Formula; Symmetry; System; Functional; Remark; Result
CoMn2O4; I41/amd; temperature: 300, mass of: Mn, mass: 300.0; Boltzmann equation in r2SCAN+U, with Mn's mass set to 300; without scattering by spins; "κph along b (300 K, Peierls–Boltzmann equation, r²SCAN+U, mass substitution on one element) 21.49 W m⁻¹ K⁻¹; κL along c at 300 K (r2SCAN+U BTE, modified mass for one element) 11.95 W m⁻¹ K⁻¹"
Bi2NiO6; P42/mnm; temperature: 300, mass of: O, mass: 64.0; Boltzmann equation in r2SCAN+U, with O's mass set to 64; without scattering by spins; "κph along b (300 K, Peierls–Boltzmann equation, r²SCAN+U, mass substitution on one element) 5.89 W m⁻¹ K⁻¹; κL along c at 300 K (r2SCAN+U BTE, modified mass for one element) 7.55 W m⁻¹ K⁻¹"
NiSO4; Cmcm; temperature: 300, mass of: Ni, mass: 117.4; Boltzmann equation in r2SCAN+U, with Ni's mass set to 117.4; without scattering by spins; "κph along b (300 K, Peierls–Boltzmann equation, r²SCAN+U, mass substitution on one element) 7.85 W m⁻¹ K⁻¹; κL along c at 300 K (r2SCAN+U BTE, modified mass for one element) 7.34 W m⁻¹ K⁻¹"
spinel GeNi2O4; -; temperature: 300, mass of: Ni, mass: 24.3; Boltzmann equation in r2SCAN+U, with Ni's mass set to 24.3; without scattering by spins; "κph along b (300 K, Peierls–Boltzmann equation, r²SCAN+U, mass substitution on one element) 35.97 W m⁻¹ K⁻¹; κL along c at 300 K (r2SCAN+U BTE, modified mass for one element) 35.97 W m⁻¹ K⁻¹"
Mg3NiO4; Pm-3m; temperature: 300, mass of: Ni, mass: 24.3; Boltzmann equation in r2SCAN+U, with Ni's mass set to 24.3; without scattering by spins; "κph along b (300 K, Peierls–Boltzmann equation, r²SCAN+U, mass substitution on one element) 58.98 W m⁻¹ K⁻¹; κL along c at 300 K (r2SCAN+U BTE, modified mass for one element) 58.98 W m⁻¹ K⁻¹"
Li4CrSbO6; C2; temperature: 300, mass of: Li, mass: 2.0; Boltzmann equation in r2SCAN+U, with Li's mass set to 2; without scattering by spins; "κph along b (300 K, Peierls–Boltzmann equation, r²SCAN+U, mass substitution on one element) 8.03 W m⁻¹ K⁻¹; κL along c at 300 K (r2SCAN+U BTE, modified mass for one element) 4.73 W m⁻¹ K⁻¹"
MgFeGe2O6; C2/c; temperature: 300, mass of: Mg, mass: 65.4; Boltzmann equation in r2SCAN+U, with Mg's mass set to 65.4; without scattering by spins; "κph along b (300 K, Peierls–Boltzmann equation, r²SCAN+U, mass substitution on one element) 7.84 W m⁻¹ K⁻¹; κL along c at 300 K (r2SCAN+U BTE, modified mass for one element) 11.31 W m⁻¹ K⁻¹"
As2BaNi2O8; R-3; temperature: 300, mass of: Ba, mass: 39.1; Boltzmann equation in r2SCAN+U, with Ba's mass set to 39.1; without scattering by spins; "κph along b (300 K, Peierls–Boltzmann equation, r²SCAN+U, mass substitution on one element) 5.77 W m⁻¹ K⁻¹; κL along c at 300 K (r2SCAN+U BTE, modified mass for one element) 2.17 W m⁻¹ K⁻¹"
Ni3(AsO4)2; Cmce; temperature: 300, grain: 50, mass of: Ni, mass: 138.9; Boltzmann equation in r2SCAN+U, with Ni's mass set to 138.9; without scattering by spins; "κph along b (300 K, Peierls–Boltzmann equation, r²SCAN+U, mass substitution on one element) 11.21 W m⁻¹ K⁻¹; κL along c at 300 K (r2SCAN+U BTE, modified mass for one element) 13.82 W m⁻¹ K⁻¹; r2SCAN+U mean phonon thermal conductivity κph from the Boltzmann transport equation for 50 nm grains at 300 K with the mass of one atomic species altered 4.28 W m⁻¹ K⁻¹"
normal spinel Ga2MnO4; -; temperature: 300, mass of: Ga, mass: 52.0; Boltzmann equation in r2SCAN+U, with Ga's mass set to 52; without scattering by spins; "κph along b (300 K, Peierls–Boltzmann equation, r²SCAN+U, mass substitution on one element) 15.86 W m⁻¹ K⁻¹; κL along c at 300 K (r2SCAN+U BTE, modified mass for one element) 15.86 W m⁻¹ K⁻¹"
CaO5V2; Pmmn; temperature: 300, mass of: Ca, mass: 20.0; Boltzmann equation in r2SCAN+U, with Ca's mass set to 20; without scattering by spins; "κph along b (300 K, Peierls–Boltzmann equation, r²SCAN+U, mass substitution on one element) 9.19 W m⁻¹ K⁻¹; κL along c at 300 K (r2SCAN+U BTE, modified mass for one element) 4.74 W m⁻¹ K⁻¹"